Calculated properties

formula, symmetry, case, theory, remark, result
germanium, "Fd-3m, no. 227", "ordered Pb-for-Ge substitution (1 per 16 Ge sites), cell formula Ge15Pb, SG F-43m, charge 0, tensile axis [111], other σij = 0", RPBE, -, σ_true at 1% tensile strain 0.87 GPa; σ_true at 2.5% tensile strain 2.30 GPa; σ_true at 5% tensile strain 4.50 GPa; σ_true at 7.5% tensile strain 6.42 GPa; σ_true at 10% tensile strain 7.81 GPa; σ_true at 12.5% tensile strain 8.69 GPa
cubic cobalt disilicide, "Fm-3m, no. 225", "CaF2 prototype, tensile axis ∥ [111], constant hydrostatic P = 4 GPa, other σij relaxed, σ = ε = 0 under pressure alone", r²SCAN, -, σ_true at 1% tensile strain 2.62 GPa; σ_true at 2.5% tensile strain 6.29 GPa; σ_true at 5% tensile strain 11.2 GPa; σ_true at 7.5% tensile strain 14.0 GPa; σ_true at 8.8% tensile strain 14.6 GPa
Mo, Im-3m, "under a constant hydrostatic tension of 2 GPa, in tension along [111], other stresses relaxed, stress and strain counted from the hydrostatic state", r²SCAN, past the first instability in r2SCAN, σ_true at 22.5% tensile strain 30.9 GPa; σ_true at 25% tensile strain 31.3 GPa; σ_true at 27.5% tensile strain 30.4 GPa
rhombohedral lithium metaniobate, "R3c, no. 161", "structure type LiNbO3, uniaxial strain ⊥ (11-20), laterally clamped", GGA-PBEsol, -, σ_true at 12% tensile strain 9.53 GPa; σ_true at 15% tensile strain 9.18 GPa